francium gold arsenide (Fr2AuAs) (Cmcm) by r²SCAN+rVV10 → a-axis hole mass mh,a 0.50 m₀, hole effective mass along c 1.0 m₀, effective mass of holes in the b direction 2.3 m₀